We ran HSE06 hybrid DFT on Cs3Na2SnP3 (Cmce) and found that its calculated energy gap is 1.95 eV.